According to r2SCAN, intermetallic CrPd3Pt4 [I4/mmm, No. 139] has a site-resolved magnetic moment (Cr) of 3.02 μ_B and a site-resolved magnetic moment (Pt) of 0.05 μ_B.